First-principles data

Li2Au2SeS (C2/m), under biaxial strain of +0.5% in the (010) plane; PBE0; computed band gap: 2.61 eV